First-principles data

When GaMnNi$_{2}$ in No. 225 is calculated with DFT (r2SCAN), the net magnetization is 1.2 Bohr magnetons per atom. As measured, GaMnNi2 (Fm-3m) has a saturation moment per atom of 1.04 μB.

When InCsH$_{4}$ in No. 62 is calculated with DFT (r2SCAN), the average volume per atom is 21 Å³ per atom.